## Zr3MnRu4 (space group P4/mmm)
r2SCAN results
electron occupation of the 4d subshell per zirconium atom: 2.9
mean energy of the filled zirconium 4d states measured from the Fermi level: -2.66 eV
electron occupation of the 3d subshell per manganese atom: 5.4
mean energy of the filled manganese 3d states measured from the Fermi level: -2.77 eV
electron occupation of the 4d subshell per ruthenium atom: 7.4
mean energy of the filled ruthenium 4d states measured from the Fermi level: -2.35 eV